DFT results

| crystal | symmetry | case | method | calculated band gap [eV] |
|---|---|---|---|---|
| ordered Ga0.5Al0.5N | No. 26 | (0 1 0) facet, 11.0 Å film | HSE06@PBE | 3.34 |